Calculated properties

Compound & Symmetry & System & Method & Remark & Result \\
\hline
zircon (ZrSiO$_4$) & - & migration of the beryllium interstitial, path: the lowest for long-range travel along one line, charge +2 & GGA-PBEsol & not checked against measurements & lowest principal value of the saddle's elastic dipole less the ground state's orientation average (positive if it expands the crystal) -2.4 eV; middle principal value of the saddle's elastic dipole less the ground state's orientation average (positive if it expands the crystal) 0.5 eV; highest principal value of the saddle's elastic dipole less the ground state's orientation average (positive if it expands the crystal) 3.6 eV \\
product complex of the gas-phase protolysis Ru(dmpd)2 + N2H4 → Ru(NH2NH)(dmpd) + Hdmpd & - & singlet; Hdmpd: 2,4-dimethyl-1,3-pentadiene, dmpd: 2,4-dimethylpentadienyl & ωB97X-D3(BJ) & - & entropy at 298 K and 1 bar relative to the separated reactants -165.6 J/(mol K); total Hirshfeld charge on the first reactant's atoms 0.20 e \\
a-InGaZnO (In:Ga:Zn = 1:2:1) & - & O atom (bonded to 2 Ga and 2 Zn; 3.38 Å from the defect) at interstitial H (charge +1; as a hydroxyl; nearest metals Ga at 2.4 Å, Ga at 2.8 Å, Ga at 2.8 Å, Zn at 2.8 Å and Ga at 2.9 Å) & HSE06 on r2SCAN geometries & such values missed their lab check; a learned potential made the glass; includes a lasting rearrangement of the glass & quadrupole coupling C_Q of ¹⁷O 2.32 MHz \\
Ge4SeS3 & P-1 & Si on Se's site, an ordered alloy & r2SCAN+rVV10 with HSE06 band edges & a charge may not be stable & transition level above valence band (+4/+2) 0.06 eV; transition level below conduction band (+4/+2) 1.56 eV; transition level above valence band (+2/+1) 0.20 eV; transition level below conduction band (+2/+1) 1.42 eV; transition level above valence band (+1/0) 0.32 eV; transition level below conduction band (+1/0) 1.30 eV \\
gaseous Ti(NEt2)4 & - & name: tetrakis(diethylamido)titanium & binary-encounter-Bethe (BEB) theory on G0W0 levels//ωB97X-D3(BJ) & not checked against measurements & total electron-impact ionization cross section at 50 eV 61.1 Å²; total electron-impact ionization cross section at 70 eV 64.3 Å²; total electron-impact ionization cross section at 100 eV 62.2 Å²; total electron-impact ionization cross section at 200 eV 49.0 Å²; total electron-impact ionization cross section at 500 eV 28.6 Å²; total electron-impact ionization cross section at 1000 eV 17.3 Å² \\
loss of one I atom from adsorbed SiI$_2$CH$_3$ to the surface, forming SiICH$_3$* and I*, on Si-terminated Mo$_5$Si$_3$(110) & - & - & rev-vdW-DF2 & not checked against measurements & reaction energy (each species adsorbed separately) -1.13 eV \\
reconstructed amorphous InGaZnO$_4$ with OH & - & recoil ejection of In from the surface, In knocked outward at 0° to the surface normal, starting 2.19 Å below the highest atom, 6 In-O bonds to the substrate, 1.16 nm² supercell at 0 K & r2SCAN molecular dynamics & not checked against measurements; may be off, as the trajectory didn't conserve energy well; a learned potential made the glass & outward kinetic energy left to the In(OH)3 once it has escaped (estimated after a recoil of 10.3 eV) 0.18 eV \\
interstitial Cl in amorphous In-Ga-Zn oxide (In:Ga:Zn = 5:1:3) & - & mean over sites & HISS + transition-state theory with r2SCAN prefactors & a learned potential made the glass; not checked against measurements; a lower hop is often missed; one hop doesn't show how mobile it is & log10 of the lowest-barrier hop's rate per second (charge -1, Cl moves to another place, at 100 °C) -10.2; log10 of the lowest-barrier hop's rate per second (charge -1, Cl moves to another place, at 250 °C) -3.3; log10 of the lowest-barrier hop's rate per second (charge -1, Cl moves to another place, at 400 °C) 0.4 \\
α-quartz GeO2 & P3121 & Ti on Ge's site, net spin 1 μB at charge +1 and 0 μB at charge 0 & HSE06 hybrid DFT & the same atoms are lower as another defect; such energies were too low in their lab check & vertical emission energy if radiative (electron capture at charge +1) 3.92 eV; vertical photoionization energy (hole release from charge +1) 1.66 eV \\
CH$_3$O(ads) on N(CH$_3$)$_2$-precovered Mo(321) with a N(CH$_3$)$_2$ areal density of 3.6 × 10^14 cm⁻² & - & cell cross-section 1.11 nm^2 & rev-vdW-DF2 & this method missed its lab check on clean surfaces & formation energy (against CH4(g), H2O(g) and H2(g)) -0.18 eV; change in adsorption energy from the clean surface (positive if weaker) 0.64 eV \\
reaction Co(acac)3(g) + 2 SiHCl3(g) + 21/2 H2(g) → CoSi2(s) + 2 CH3CCH(g) + 9/2 C2H4(g) + 6 HCl(g) + 6 H2O(g) & - & acac: acetylacetonate & optB88-vdW//rev-vdW-DF2 & this method missed its lab check, putting depositions too far uphill & electronic reaction energy 8.17 eV; reaction free energy with each gas at 1 bar (200 °C) 4.01 eV; reaction free energy with each gas at 1 bar (300 °C) 2.98 eV; reaction free energy with each gas at 1 bar (400 °C) 1.99 eV \\
hydroxylated m-HfO$_2$($\bar{1}$11) with 2.3 terminal and 2.3 bridging OH groups per nm² & - & band of the torsion of OH bonded to Hf (mixed with the Hf-O stretch of OH bonded to Hf; one mode per cell) at the reacting site before the step OH* + MeSO3H → O3SMe* + H2O, supercell cross-section 1.3 nm² & GGA-PBEsol & such values missed their lab check in r2SCAN+rVV10 & harmonic wavenumber 537 cm-1 \\
slab model of the orthorhombic Pca21 ZrO$_2$ (001) surface (free-standing, 6 cation layers) & - & [001] polar axis, 1×2 in-plane cell, 2 × (OH⁻ added to the positive side, H⁺ to the negative side), 2 × Zr→Dy substitution and 1 × O vacancy in each 53 Å² cell, dopants at mid-thickness & r2SCAN+rVV10 & not checked against measurements; the doped film is only metastable; includes a rearrangement of a face; sensitive to the arrangement of H; its sign can depend on which middle layer the dopants took & change on doping in the vacuum-level step (polarization's positive face minus polarization's negative face) -1.40 eV \\
reaction Ti(CH3CH(CH3)O)4* → Ti(CH3CH(CH3)O)3(CH3C(CH3)O)* + H* on Si-terminated C54-TiSi2(111) precovered with 7.7 Cl per nm² & - & cell cross-section 1.82 nm^2 & RPBE//rev-vdW-DF2 & the surface itself rearranges; the layer rearranges into a higher form than its reference, and a lower one may exist; may include a further rebuilding of the surface; it binds differently on the clean surface & energy of the transition state less that on the clean surface, both relative to the gas 1.41 eV \\
α-cristobalite SiO2(101) with 4.9 single silanols per nm² & - & gain peak (mostly the symmetric C-H stretch of CH2 bonded to C and N) in the infrared difference spectrum (after less before, reacting groups only, field normal to the surface, 20 cm-1 line width) of the step O-SiMe3* + SiH2(NEt2)2 → O-SiH2(NEt2)* + SiMe3(NEt2) (earlier: SiMe3(NMe2) binds at O-H and loses NMe2 as HNMe2), 1.6 nm² cell & r2SCAN+rVV10 & not checked against measurements; the product may have lower forms & infrared intensity gained (per cell, as that of one line of the same height) 27 km/mol \\
adsorbate-free c(4×4)β AlAs(001) & - & reaction H2(g) → H* + H* (dissociative adsorption) at the two atoms of one dimer (bare As and bare As), middle dimer in its block, cell area 1.28 nm² & RPBE//r2SCAN+rVV10 & not checked against measurements; other bonds change too & reaction energy (from the separated reactants to the product) 1.41 eV \\
near-interface H interstitial at Al$_2$O$_3$ on In$_{0.5}$Ga$_{0.5}$As(110) & - & 0.1 Å into the amorphous Al2O3 from interface 2, the lower (110) face of In0.5Ga0.5As against Al2O3, bonded to 1 As at charge +1, bonded to 1 As at charge -1 & HSE06 hybrid DFT & one site in one model; one charge is only metastable; not converged with the cell's size; this method missed its lab check & transition level above valence band of In0.5Ga0.5As (0/-1) -0.62 eV; transition level below conduction band of In0.5Ga0.5As (0/-1) 1.14 eV; transition level above valence band of amorphous Al2O3 (0/-1) 2.66 eV; transition level below conduction band of amorphous Al2O3 (0/-1) 2.78 eV \\
bare (0001) surface of hexagonal La$_2$O$_3$ & - & gain peak (mostly the C-H stretch of CH3 bonded to N; the lower in wavenumber of 2 such) in the infrared difference spectrum (after less before, reacting groups only, field normal to the surface, 20 cm-1 line width) of the step SiMe3(NMe2) → SiMe3* + NMe2*, supercell cross-section 1.2 nm² & r2SCAN+rVV10 & not checked against measurements; the product may have lower forms & infrared intensity gained (per cell, as that of one line of the same height) 8.1 km/mol \\
hydroxylated monoclinic ZrO$_2$($\bar{1}$11) surface (4.5 bridging OH/nm²) & - & Hf atom (bonded to 4 N, and to 2 O of the surface) of intact adsorbed Hf(NMe2)4, adsorbed at an areal density of 0.75/nm² & HSE06 ΔSCF on r2SCAN+rVV10 geometries & its lab check passed, but had no case like this; its calibration, in a metal, may not carry over; a bond of the surface opens; less sure for a transition metal in a compound & core-level Hf 4f7/2 binding energy (from the vacuum level of the adsorbate-free surface, calibrated to one measured line) 20.45 eV \\
Ta$_2$C & #164 & lithium substitutional on tantalum & r2SCAN meta-GGA & not checked against measurements & solution energy (against bulk Li and bulk Ta) 2.92 eV \\
a bilayer of GaSe-type Ga2SeTe (Se-Ga-Ga-Te from the bottom) on ZrSe2 sliding from AbC AbbA to AbC BccB stacking & - & sites lettered from the bottom, anions in capitals, strained to a common lattice & HSE06-D3(BJ) on r2SCAN+rVV10 geometries & not checked against measurements & change in the electrostatic potential step (vacuum above minus below) -13.2 mV; switchable 2D polarization (half the magnitude of the change in the vertical dipole per area) 0.058 pC/m \\
ZB InAs & - & cobalt substitutional on indium, charge state -1, 3 unpaired electrons, free-carrier scattering neglected, defect concentration 1 × 10²⁰ cm⁻³ & PBEsol (partly with r2SCAN force constants) + T-matrix and Boltzmann transport & the same calculation in r2SCAN missed its lab check on dopants that give free carriers; the defect's scattering is probably a little low; leaves out scattering by the defect's spin or reorientation; the host's gap nearly or wholly closes in this functional & mean phonon-defect scattering rate from the force-constant change alone (0.5 THz) 0.047 ns⁻¹; mean phonon-defect scattering rate from the force-constant change alone (1 THz) 1.8 ns⁻¹; mean phonon-defect scattering rate from the force-constant change alone (1.5 THz) 33 ns⁻¹; mean phonon-defect scattering rate from the force-constant change alone (2 THz) 39 ns⁻¹ \\
CuAu & #123 & cleavage along the (100) plane, CuAu-I type, split between planes spaced 2.01 Å apart, Cu and Au in the top layer of each half & r2SCAN meta-GGA & - & rigid separation energy (at a rigid opening of 0.15 Å) 0.083 J/m²; rigid separation energy (at a rigid opening of 0.3 Å) 0.282 J/m²; rigid separation energy (at a rigid opening of 0.45 Å) 0.537 J/m²; rigid separation energy (at a rigid opening of 0.53 Å) 0.682 J/m²; rigid separation energy (at a rigid opening of 0.6 Å) 0.809 J/m²; rigid separation energy (at a rigid opening of 0.8 Å) 1.155 J/m² \\
4H-SiC(000$\bar{1}$) slab whose top C atoms each carry one H, after adsorbing 6.1 HF per nm² & - & 0.98 nm^2 surface supercell & r2SCAN+rVV10 & a rebuilt layer, which a real surface needn't reach; on the hexagonally stacked one of this polytype's two terraces & number of broken back bonds in the cell 6 \\
cubic Sc$_2$O$_3$ & #206 & interstitial hydrogen atom paired with a zirconium substitutional on scandium, charge 0, C1 symmetry, local vibrational mode: the highest of 3 & r2SCAN meta-GGA & - & isotope shift of the harmonic wavenumber (D in place of the defect's H) -399.8 cm-1; harmonic H/D wavenumber ratio (D in place of the defect's H) 1.396 \\
a-InGaZnO (In:Ga:Zn = 2:3:1) & - & In atom (neighbours O at 2.11, 2.18, 2.18 and 2.20 Å; H at 1.79 Å; nearest metal Ga at 2.82 Å; 1.79 Å from the defect) at interstitial H (charge -1; as H on metal; nearest metals In at 1.8 Å, In at 2.1 Å, Ga at 2.7 Å, Ga at 2.8 Å and In at 3.2 Å) & HSE06 ΔSCF on r2SCAN geometries & not checked against measurements; a learned potential made the glass; the structure isn't a minimum in HSE06; usually not the lowest form at this charge; includes a lasting rearrangement of the glass; without the cell's charged background, about 0.2 eV higher per unit of positive charge & core-level In 3d binding-energy shift (relative to its element's mean in the defect-free film) 0.36 eV \\
AlN (0001) surface, H-covered & - & neutral Sb atom on N's site, θ(H) = 3/4 of atop sites, 1.00 nm² surface cell & r2SCAN+rVV10 & includes a rearrangement of the surface & change in the cell's outward dipole (with Sb in the second atomic layer, from the slab with Sb in the sixth atomic layer) 0.23 e Å; change in the cell's outward dipole (with Sb in the fourth atomic layer, from the slab with Sb in the sixth atomic layer) -0.03 e Å \\
Si-O bond-breaking step in wet etching of SiO$_2$ (modeled by the Si(OSiH$_3$)(OH)$_2$-OH cluster) by liquid water & - & in neat water with 3 additional explicit waters, associative route & ωB97M-V/SMD//B3LYP-D4 & this method missed its lab check & electronic energy of the reactant complex relative to the separated reactants -39.5 kJ/mol; electronic energy of the first transition state relative to the separated reactants (Si-O forms) -6.9 kJ/mol; electronic energy of the first intermediate relative to the separated reactants (adduct) -10.3 kJ/mol; electronic energy of the second transition state relative to the separated reactants (2 H transfers) 20.3 kJ/mol; electronic energy of the second intermediate relative to the separated reactants (adduct) 15.4 kJ/mol; electronic energy of the third transition state relative to the separated reactants (2 H transfers) 22.3 kJ/mol \\
β-Si$_3$N$_4$ & - & aluminum substitutional on silicon, charge state 0, 1 unpaired electron, defect density 1e20 cm⁻³, isotropic average & r2SCAN + T-matrix and Boltzmann transport & this method missed its lab check; leaves out scattering by the defect's spin or reorientation; this method makes the pure crystal's conductivity far too high; sensitive to a small gap between the defect's levels & lattice thermal conductivity at 300 K (free paths limited by boundaries to 20 nm) 19.6 W/(m K); lattice thermal conductivity at 300 K (free paths limited by boundaries to 100 nm) 42.0 W/(m K); lattice thermal conductivity at 300 K (free paths limited by boundaries to 1000 nm) 81.0 W/(m K) \\
hydroxylated anatase TiO$_2$(001) with 4.7 terminal OH/nm² & - & reaction O-Ti(OtBu)3* + H2O → O-Ti(OH)(OtBu)2* + tBuOH (co-reactant's ligand exchange; following O-H* + Ti(OtBu)4 → O-Ti(OtBu)3* + tBuOH; the grafted Ti is bonded to one O and one OH of the surface), periodic surface cell, 1.28 nm² & rev-vdW-DF2//r2SCAN+rVV10 & r2SCAN+rVV10 missed its lab check on barriers & activation barrier (from the adsorbed state) 0.46 eV; transition-state energy (relative to the separated reactants) -0.15 eV; reverse barrier (from the adsorbed products) 0.00 eV \\
gas-phase dissociative ionization e⁻ + GeMe2(CF3) → GeMe2 + CF3⁺ + 2 e⁻ & - & - & CCSD(T)//ωB97X-D3(BJ) & not checked against measurements; a structure keeps a stray imaginary mode & thermochemical threshold energy at 0 K 11.18 eV \\
reactant complex of the gas-phase abstraction Rh(EtCp)(cod) + OH → Rh(cyclo[CH2CH2CHCHCH2CHCHCH])(EtCp) + H2O & - & doublet; cod: 1,5-cyclooctadiene & ωB97M-V//ωB97X-D3(BJ) & not checked against measurements & enthalpy at 298 K relative to the separated reactants -71.2 kJ/mol \\